When the Hf<sub>Al</sub>–Hf<sub>Al</sub> complex in theta-Al<sub>2</sub>O<sub>3</sub> is calculated with DFT-r2SCAN (remark: the host may rearrange around Hf_Al–Hf_Al(-2)), the binding energy (positive if they attract) (Hf_Al(-1) + Hf_Al(-1) → Hf_Al–Hf_Al(-2)) is 0.77 eV.

We ran r2SCAN+rVV10 on monoclinic Nb<sub>2</sub>PtSe<sub>6</sub> (C2/m) and found that its exfoliation energy is 23.2 meV/Å², its exfoliation energy is 83 meV/atom, its layer states at Fermi level is 0.20 per eV per atom, its layer band overlap is 0.55 eV and its layer work function is 5.27 eV.